Calculated properties

LC-ωPBE-D3(BJ)/SMD//B3LYP-D4 run on H2O + Ga(OH)2(NH2)(H2O) → NH3 + Ga(OH)3(H2O) (in water), non-ionized species at 1 mol·L⁻¹ in pure water, solvent not modeled explicitly (remark: checked against only a few measurements) finished: G(products) − G(reactants) at 25 °C = 45.1 kJ mol⁻¹
LC-ωPBE-D3(BJ)/SMD//B3LYP-D4 run on H2O2 + SiH(SiH3)(OSiH3)2 → H2O + Si(OH)(SiH3)(OSiH3)2 (in water), non-ionized species at 1 mol·L⁻¹ in pure water, solvent not modeled explicitly (remark: checked against only a few measurements) finished: G(products) − G(reactants) at 25 °C = -449.0 kJ mol⁻¹
r2SCAN-D4/SMD//B3LYP-D4 run on reaction CH3COOH + Si(OH)(OSiH3)3 → Si(OH)(OSiH3)2(OC(O)(CH3)) + SiH3(OH) in aqueous solution, non-ionized species at 1 mol·L⁻¹ in pure water, solvent not modeled explicitly (remark: checked against only a few measurements) finished: G(products) − G(reactants) at 25 °C = 27.0 kJ mol⁻¹
LC-ωPBE-D3(BJ)/SMD//B3LYP-D4 run on the aqueous reaction CH3C(O)OOH + Si(OH)(GeH3)3 → CH3COOH + Si(OH)(GeH3)2(OGeH3), undissociated molecules at 1 mol/L in pure water, no explicit solvent (remark: checked against only a few measurements) finished: G(products) − G(reactants) at 25 °C = -443.6 kJ mol⁻¹
ωB97M-V/C-PCM//B3LYP-D4 run on the aqueous reaction H2O + SiF3(OP(O)(OH)2) → H3PO4 + SiF3(OH), undissociated molecules at 1 mol/L in pure water, no explicit solvent (remark: checked against only a few measurements) finished: G(products) − G(reactants) at 25 °C = -25.2 kJ mol⁻¹
ωB97M-V/C-PCM//B3LYP-D4 run on reaction in water with H2O and Sn(OH)3(OSnF(OH)2) as reactants and SnF(OH)3 and Sn(OH)4 as products, non-ionized species at 1 mol·L⁻¹ in pure water, solvent not modeled explicitly (remark: checked against only a few measurements) finished: G(products) − G(reactants) at 25 °C = -5.7 kJ mol⁻¹
LC-ωPBE-D3(BJ)/SMD//B3LYP-D4 run on H2O + In(OH)2(AsH2)(H2O) → AsH3 + In(OH)3(H2O) (in water), non-ionized species at 1 mol·L⁻¹ in pure water, solvent not modeled explicitly (remark: checked against only a few measurements) finished: G(products) − G(reactants) at 25 °C = 35.0 kJ mol⁻¹
PBE0-D3(BJ)/SMD//B3LYP-D4 run on the aqueous reaction HF + Mo(O)2(OH)(OMo(O)2(OH)) → Mo(O)2F(OH) + Mo(O)2(OH)2, undissociated molecules at 1 mol/L in pure water, no explicit solvent (remark: checked against only a few measurements; the continuum hydrates HF too weakly) finished: G(products) − G(reactants) at 25 °C = -8.4 kJ mol⁻¹
PBE0-D3(BJ)/SMD//B3LYP-D4 run on reaction in water with HF and Si(NH2)3(N(SiH3)2) as reactants and SiF(NH2)3 and SiH3(NHSiH3) as products, non-ionized species at 1 mol·L⁻¹ in pure water, solvent not modeled explicitly (remark: checked against only a few measurements; the continuum hydrates HF too weakly) finished: G(products) − G(reactants) at 25 °C = -80.4 kJ mol⁻¹
DLPNO-CCSD(T)/CBS//B3LYP-D4 plus ωB97M-V/SMD solvation run on aqueous reaction H2O2 + H14OSi9 (SMILES O[Si]12[SiH2][SiH]3[SiH2][SiH]([SiH2][SiH]1[SiH2]3)[SiH2]2) → H2O + H14O2Si9 (SMILES O[Si]12O[SiH2][SiH]3[SiH2][SiH]([SiH2][SiH]1[SiH2]3)[SiH2]2), non-ionized species at 1 mol·L⁻¹ in pure water, solvent not modeled explicitly (remark: checked against only a few measurements) finished: G(products) − G(reactants) at 25 °C = -513.6 kJ mol⁻¹
ωB97M-V/C-PCM//B3LYP-D4 run on H2O + Si(SiH3)(OSiH3)3 → SiH3(OH) + Si(OH)(SiH3)(OSiH3)2 (in water), non-ionized species at 1 mol·L⁻¹ in pure water, solvent not modeled explicitly (remark: checked against only a few measurements) finished: G(products) − G(reactants) at 25 °C = 8.4 kJ mol⁻¹
DLPNO-CCSD(T)/CBS//B3LYP-D4 plus ωB97M-V/SMD solvation run on H2O2 + Si(OH)3(OSiH3) → Si(OH)3(OOH) + SiH3(OH) (in water), non-ionized species at 1 mol·L⁻¹ in pure water, solvent not modeled explicitly (remark: checked against only a few measurements) finished: G(products) − G(reactants) at 25 °C = 29.8 kJ mol⁻¹
ωB97M-V/C-PCM//B3LYP-D4 run on HF + SiF(OH)2(SiH3) → SiF2(OH)2 + SiH4 (in water), non-ionized species at 1 mol·L⁻¹ in pure water, solvent not modeled explicitly (remark: checked against only a few measurements) finished: G(products) − G(reactants) at 25 °C = -158.4 kJ mol⁻¹
ωB97M-V/C-PCM//B3LYP-D4 run on the aqueous reaction SiF3(SnH3) + H2O → SiF3(OH) + SnH4, undissociated molecules at 1 mol/L in pure water, no explicit solvent (remark: checked against only a few measurements) finished: G(products) − G(reactants) at 25 °C = -105.6 kJ mol⁻¹
PBE0-D3(BJ)/SMD//B3LYP-D4 run on aqueous reaction HF + H16GeSi9 (SMILES [SiH2]1[SiH]2[SiH2][SiH]3[SiH2][SiH]1[SiH2][SiH]([SiH2]2)[GeH2]3) → H17FGeSi9 (SMILES [F][GeH2][SiH]1[SiH2][SiH]2[SiH2][SiH2][SiH2][SiH]([SiH2]2)[SiH2]1), non-ionized species at 1 mol·L⁻¹ in pure water, solvent not modeled explicitly (remark: checked against only a few measurements; the continuum hydrates HF too weakly) finished: G(products) − G(reactants) at 25 °C = 28.0 kJ mol⁻¹
r2SCAN-D4/SMD//B3LYP-D4 run on Si(OH)(CH3)(SiH3)2 + HF → SiF(OH)(CH3)(SiH3) + SiH4 (in water), non-ionized species at 1 mol·L⁻¹ in pure water, solvent not modeled explicitly (remark: checked against only a few measurements; the continuum hydrates HF too weakly) finished: G(products) − G(reactants) at 25 °C = -148.6 kJ mol⁻¹
r2SCAN-D4/SMD//B3LYP-D4 run on transformation of SiF(NHSiH3)3 plus H3PO4 into SiH3(NH2) plus SiF(NHSiH3)2(OP(O)(OH)2) under aqueous conditions, non-ionized species at 1 mol·L⁻¹ in pure water, solvent not modeled explicitly (remark: checked against only a few measurements) finished: G(products) − G(reactants) at 25 °C = -29.8 kJ mol⁻¹
ωB97M-V/SMD//B3LYP-D4 run on NH2OH + Ge(OH)3(OSiH3) → Ge(OH)3(ONH2) + SiH3(OH) (in water), non-ionized species at 1 mol·L⁻¹ in pure water, solvent not modeled explicitly (remark: checked against only a few measurements) finished: G(products) − G(reactants) at 25 °C = 14.2 kJ mol⁻¹, electronic reaction energy = 15.8 kJ mol⁻¹
PBE0-D3(BJ)/SMD//B3LYP-D4 run on aqueous reaction H2O2 + H16O2Si10 (SMILES O[Si]1(O)[SiH]2[SiH2][SiH]3[SiH2][SiH]([SiH2]2)[SiH2][SiH]1[SiH2]3) → H2O + H16O3Si10 (SMILES O[Si]1(O)O[SiH]2[SiH2][SiH]3[SiH2][SiH]([SiH2]2)[SiH2][SiH]1[SiH2]3), non-ionized species at 1 mol·L⁻¹ in pure water, solvent not modeled explicitly (remark: checked against only a few measurements) finished: G(products) − G(reactants) at 25 °C = -491.2 kJ mol⁻¹
DLPNO-CCSD(T)/CBS//B3LYP-D4 plus ωB97M-V/SMD solvation run on the aqueous reaction HF + SiH(OH)2(OSiH3) → SiH3(OH) + SiHF(OH)2, undissociated molecules at 1 mol/L in pure water, no explicit solvent (remark: checked against only a few measurements; the continuum hydrates HF too weakly) finished: G(products) − G(reactants) at 25 °C = -29.6 kJ mol⁻¹
r2SCAN-D4/SMD//B3LYP-D4 run on reaction in water with H2O2 and V(O)(OH)2(OV(O)(OH)2) as reactants and V(O)(OH)3 and V(O)(OH)2(OOH) as products, non-ionized species at 1 mol·L⁻¹ in pure water, solvent not modeled explicitly (remark: checked against only a few measurements) finished: G(products) − G(reactants) at 25 °C = -0.6 kJ mol⁻¹
PBE0-D3(BJ)/SMD//B3LYP-D4 run on the aqueous reaction HF + Si(OH)(OSiH3)3 → SiF(OSiH3)3 + H2O, undissociated molecules at 1 mol/L in pure water, no explicit solvent (remark: checked against only a few measurements; the continuum hydrates HF too weakly) finished: G(products) − G(reactants) at 25 °C = -30.5 kJ mol⁻¹
DLPNO-CCSD(T)/CBS//B3LYP-D4 plus ωB97M-V/SMD solvation run on H2O2 + GeF(OH)2(OSiH3) → GeF(OH)2(OOH) + SiH3(OH) (in water), non-ionized species at 1 mol·L⁻¹ in pure water, solvent not modeled explicitly (remark: checked against only a few measurements) finished: G(products) − G(reactants) at 25 °C = 23.1 kJ mol⁻¹
DLPNO-CCSD(T)/CBS//B3LYP-D4 plus ωB97M-V/SMD solvation run on H2O2 + Si(GeH3)3(OSiH3) → H2O + Si(GeH3)2(OGeH3)(OSiH3) (in water), non-ionized species at 1 mol·L⁻¹ in pure water, solvent not modeled explicitly (remark: checked against only a few measurements) finished: G(products) − G(reactants) at 25 °C = -452.1 kJ mol⁻¹